We ran DFT (r2SCAN) on Ru$_4$Hf$_5$Sc in P4/mmm, No. 123 and found that its mean Bader charge (Sc) is 1.05 e, its mean Bader charge (Hf) is 1.12 e and its mean Bader charge (Ru) is -1.66 e.

When TiFePd4 in Cmmm is calculated with DFT (r2SCAN), the mean Bader charge (Ti) is 1.53 e, the mean Bader charge (Fe) is 0.41 e and the mean Bader charge (Pd) is -0.49 e.